Relaxed structures from a DFT study of RuCpEt(CO)2 adsorbed on amorphous Si3N4 with 4.3 NH2 and 4.3 NH per nm²

They can include metastable forms and reference structures, such as a clean host or a free molecule. Learned potentials proposed many of the starting structures, and made any amorphous part.

A slab (C9H38N46O2RuSi31), relaxed in r2SCAN+rVV10 with the first 39 atoms held:
127
Lattice="10.7284 0 0 0.5929 10.8538 0 0 0 30" pbc="T T F"
H 2.188 4.547 5
H 5.754 2.33 5.18
H 10.494 4.261 5.169
H 3.997 7.335 5.398
H 6.981 8.052 5.417
H 3.483 2.948 5.589
H 6.258 10.457 5.727
H 5.228 4.859 5.786
Si 1.007 4.577 5.898
H 1.956 8.568 6.009
H 10.335 1.802 6.179
N 3.734 6.919 6.282
Si 5.192 1.868 6.478
N 3.711 2.662 6.536
N 8.811 6.255 6.483
H 2.967 10.382 6.474
N 5.474 0.144 6.553
H 8.732 0.884 6.606
H 11.187 8.916 6.608
N 0.959 6.191 6.706
Si 7.428 7.49 6.714
N 8.138 0.096 6.828
Si 4.791 5.75 6.882
Si 2.231 7.385 6.867
N 10.335 8.554 7.019
N 1.193 3.546 7.276
Si 10.277 6.88 7.401
N 3.258 10.443 7.433
Si 10.619 2.415 7.501
N 6.178 6.616 7.522
Si 6.697 0.455 7.707
N 6.376 2.136 7.84
Si 2.889 3.427 7.774
Si 9.291 9.658 7.783
Si 8.696 4.95 7.914
N 7.897 8.588 7.904
N 9.094 3.269 7.985
N 3.942 4.813 8.137
N 2.371 7.853 8.543
Si 2.261 0.794 8.617
N 0.538 1.137 8.562
Si 3.486 9.26 8.629
Si 7.495 3.03 8.838
N 9.804 5.959 8.787
N 7.273 4.742 8.888
N 3.076 2.26 8.998
N 4.979 8.625 8.998
Si 6.638 8.918 9.037
Si 6.423 6.199 9.215
N 7.098 10.531 9.344
N 9.639 10.52 9.315
Si 3.917 5.096 9.822
N 3.425 10.556 9.81
Si 10.518 0.27 9.895
Si 1.963 7.066 10.099
N 7.032 7.591 10.1
N 5.013 6.281 10.248
N 2.29 5.345 10.262
Si 10.04 5.738 10.448
N 7.786 2.469 10.459
Si 8.419 10.336 10.51
Si 3.652 2.447 10.623
N 4.63 3.792 10.599
Si 4.708 7.942 10.614
N 0.958 9.68 10.6
N 10.532 4.112 10.835
N 11.109 7.053 10.762
N 3.036 7.992 11.138
N 4.74 1.269 11.242
N 10.476 1.353 11.271
Si 9.431 2.775 11.277
Si 4.378 10.707 11.266
Si 1.471 4.263 11.399
Si 10.633 8.576 11.418
N 8.955 8.861 11.375
Si 6.449 1.776 11.547
H 5.076 4.025 11.48
N 8.719 6.012 11.5
Si 7.922 7.502 11.54
N 2.222 2.694 11.582
N 5.253 9.275 11.595
Si 2.143 9.369 11.816
N 7.379 0.387 11.889
Si 1.265 1.401 12.225
H 8.6 5.324 12.236
N 2.936 10.83 12.313
H 5.803 9.134 12.434
N 6.194 2.852 12.848
H 7.945 10.724 12.755
N 9.004 3.2 12.912
N 0.862 8.816 12.868
N 1.627 4.986 12.953
N 7.039 7.609 13.035
H 1.3 5.933 13.072
H 6.911 3.47 13.194
H 6.52 6.782 13.307
H 8.559 2.443 13.42
H 5.364 2.792 13.414
H 9.857 3.42 13.42
H 0.973 8.131 13.602
N 0.783 1.839 13.829
H 1.417 4.413 13.757
H 7.595 7.926 13.818
H 4.13 8.169 13.905
H 10.749 1.289 14.206
H 1.549 1.841 14.491
H 2.318 9.939 14.763
C 3.929 8.421 14.936
O 7.804 10.24 14.907
O 3.911 2.117 15.153
C 6.723 10.208 15.318
C 2.966 9.351 15.396
C 4.134 1.034 15.49
Ru 5.016 10.146 16.01
H 5.383 7.145 16.073
C 4.599 7.886 16.085
C 3.029 9.395 16.825
C 4.033 8.477 17.24
H 2.407 9.994 17.471
H 5.66 1.022 17.725
H 7.837 9.951 17.806
C 5.272 0.012 17.858
H 4.334 8.289 18.259
C 6.947 9.969 18.437
H 4.418 0.084 18.537
H 6.615 8.935 18.552
H 7.258 10.322 19.428

A slab (C9H38N46O2RuSi31), relaxed in r2SCAN+rVV10 with the first 39 atoms held:
127
Lattice="10.7284 0 0 0.5929 10.8538 0 0 0 30" pbc="T T F"
H 2.188 4.547 5
H 5.754 2.33 5.18
H 10.494 4.261 5.169
H 3.997 7.335 5.398
H 6.981 8.052 5.417
H 3.483 2.948 5.589
H 6.258 10.457 5.727
H 5.228 4.859 5.786
Si 1.007 4.577 5.898
H 1.956 8.568 6.009
H 10.335 1.802 6.179
N 3.734 6.919 6.282
Si 5.192 1.868 6.478
N 3.711 2.662 6.536
N 8.811 6.255 6.483
H 2.967 10.382 6.474
N 5.474 0.144 6.553
H 8.732 0.884 6.606
H 11.187 8.916 6.608
N 0.959 6.191 6.706
Si 7.428 7.49 6.714
N 8.138 0.096 6.828
Si 4.791 5.75 6.882
Si 2.231 7.385 6.867
N 10.335 8.554 7.019
N 1.193 3.546 7.276
Si 10.277 6.88 7.401
N 3.258 10.443 7.433
Si 10.619 2.415 7.501
N 6.178 6.616 7.522
Si 6.697 0.455 7.707
N 6.376 2.136 7.84
Si 2.889 3.427 7.774
Si 9.291 9.658 7.783
Si 8.696 4.95 7.914
N 7.897 8.588 7.904
N 9.094 3.269 7.985
N 3.942 4.813 8.137
N 2.371 7.853 8.543
Si 2.261 0.795 8.616
N 0.539 1.142 8.568
Si 3.484 9.261 8.63
Si 7.497 3.028 8.841
N 9.802 5.96 8.787
N 7.273 4.739 8.89
N 3.082 2.259 8.992
N 4.979 8.627 9.001
Si 6.638 8.915 9.039
Si 6.428 6.2 9.217
N 7.1 10.53 9.34
N 9.644 10.525 9.316
Si 3.919 5.1 9.821
N 3.421 10.559 9.809
Si 10.522 0.274 9.903
Si 1.962 7.066 10.1
N 7.043 7.59 10.096
N 5.015 6.285 10.248
N 2.293 5.345 10.265
N 7.787 2.456 10.464
Si 10.031 5.74 10.45
Si 8.42 10.342 10.506
Si 3.655 2.449 10.615
N 4.638 3.793 10.594
Si 4.7 7.945 10.616
N 0.959 9.687 10.615
N 10.527 4.114 10.837
N 11.106 7.052 10.757
N 3.032 7.994 11.138
N 4.737 1.269 11.237
N 10.475 1.356 11.284
Si 9.431 2.78 11.289
Si 4.373 10.708 11.263
Si 1.469 4.264 11.399
Si 10.637 8.571 11.418
N 8.959 8.871 11.381
Si 6.442 1.777 11.544
H 5.071 4.046 11.474
N 8.708 6.016 11.501
Si 7.917 7.511 11.548
N 2.227 2.695 11.568
N 5.26 9.281 11.585
Si 2.145 9.366 11.834
N 7.373 0.387 11.9
Si 1.272 1.408 12.23
H 8.632 5.363 12.273
N 2.939 10.833 12.321
H 5.729 9.099 12.466
H 7.74 10.628 12.671
N 6.194 2.809 12.885
N 8.993 3.211 12.915
N 0.868 8.794 12.875
N 1.613 4.969 12.961
N 7.043 7.657 13.035
H 1.223 5.891 13.088
H 6.87 3.495 13.183
H 5.293 2.872 13.328
H 6.471 6.881 13.342
H 8.556 2.467 13.449
H 9.817 3.506 13.429
H 0.996 8.073 13.572
H 1.351 4.369 13.733
H 9.75 10.406 13.743
N 0.819 1.886 13.828
H 7.584 8.003 13.819
H 10.726 1.433 14.206
H 1.571 1.783 14.498
O 9.942 6.444 14.762
C 9.632 10.57 14.804
H 6.927 0.391 15.026
C 9.564 7.381 15.322
C 7.875 0.146 15.481
H 0.945 10.058 15.562
C 10.665 10.373 15.783
Ru 8.998 8.889 16.224
C 7.315 8.156 16.469
O 6.264 7.706 16.609
C 8.173 0.215 16.883
C 10.126 10.704 17.052
H 0.665 6.864 17.327
H 7.496 0.525 17.663
C 9.598 7.871 18.031
H 0.97 8.47 17.97
H 10.646 10.643 17.995
H 9.03 6.948 18.147
C 11.086 7.575 18.097
H 9.292 8.539 18.84
H 0.623 7.136 19.066
